Calculated properties

| Formula | System | Theory | Remark | Result |
|---|---|---|---|---|
| interfacial Mg in the Cu(111)/TaN(111) coincidence cell (rocksalt TaN terminated by Ta) | one solute atom per 0.72 nm², matched at 13:9 surface cells, rotated by 13.9°, TaN strained by -2.3% and -2.3% | r2SCAN | not checked against measurements; an idealized interface, with no sites tried inside the TaN; the partner has distorted | segregation energy from a substitutional site in bulk Cu (negative if bound) (most stable site) -0.13 eV |
| Ga segregant at the O-terminated Cu(111)/SiO₂(0001) coincidence interface (SiO₂ as α-quartz) | substituting on the most open Cu site, one solute atom per 0.66 nm², matched at 4:1 surface cells, rotated by 0°, SiO2 strained by 2.8% and 2.8% | r2SCAN | not checked against measurements; an idealized interface, with no sites tried inside the SiO2 | segregation energy from a substitutional site in bulk Cu (negative if bound) -0.53 eV |
| Sc impurity in the Σ5 (001) twist GB of fcc Cu | substituting on the most open Cu site, one solute atom per 0.64 nm² | r2SCAN | this method missed its lab check; may depend strongly on the coverage | segregation energy from a substitutional site in bulk Cu (negative if bound) -0.70 eV |
| Sb at the coincidence interface of Cu(111) with Ru(0001) | one solute atom per 0.72 nm², matched at 13:12 surface cells, rotated by 16.1°, Ru strained by -2.7% and -2.7% | r2SCAN | not checked against measurements; an idealized interface, with no sites tried inside the Ru | segregation energy from a substitutional site in bulk Cu (negative if bound) (most stable site) -0.48 eV |
| Pd at the coincidence interface of Cu(111) with two sheets of graphene | one solute atom per 0.66 nm², matched at 12:13 surface cells, rotated by 16.1°, graphene strained by -1.5% and -1.5% | rev-vdW-DF2 | not checked against measurements; an idealized interface, with no sites tried inside the graphene | segregation energy from a substitutional site in bulk Cu (negative if bound) (most stable site) -0.13 eV |
| P at the coincidence-site interface formed by Cu(111) and wurtzite-type AlN(0001̄) with N termination | one solute atom per 0.72 nm², matched at 13:9 surface cells, rotated by 13.9°, AlN strained by -2.2% and -2.2% | r2SCAN | not checked against measurements; an idealized interface, with no sites tried inside the AlN; the cell's two interfaces act on each other across the thin layer | segregation energy from a substitutional site in bulk Cu (negative if bound) (most stable site) -0.53 eV |
| Mn solute atom at a CSL interface of Cu(111) and Mo(110) | substituting on the most open Cu site, one solute atom per 1.11 nm², matched at 10:8 surface cells, rotated by 5.3°, Mo strained by 0.3% and -1.7% | r2SCAN | not checked against measurements; an idealized interface, with no sites tried inside the Mo | segregation energy from a substitutional site in bulk Cu (negative if bound) -0.14 eV |